Simulation summary

Calculations on the chromium titanium vanadium oxide CrTi2V2O8 in P1 with Meep, on r2SCAN+U with the gap of HSE06 yield a wire-grid PER at 193 nm of 45.0 dB and a TM transmittance of the wire-grid polarizer at 193 nm of 28 %.

Calculations on GeClF in P2_13 (gap: HSE06, wavelength: 193, period: 100, width: 30, height: 100) with Meep, on r2SCAN with the gap of HSE06 yield a wire-grid PER at 193 nm of 23.5 dB and a TM transmittance of the wire-grid polarizer at 193 nm of 42 %.

With Meep, on r2SCAN with the gap of HSE06, we obtain for olivine-type Mg2GeS4 a wire-grid PER at 193 nm of 42.2 dB and a TM transmittance of the wire-grid polarizer at 193 nm of 14 %.

Calculations on calcium magnesium nitride (CaMg2N2) in P-3m1 (gap: HSE06, wavelength: 193, period: 100, width: 30, height: 150) with an index that was given by hand (remark: a lower bound, with an index that was given by hand) yield a wire-grid PER at 193 nm of 64.4 dB.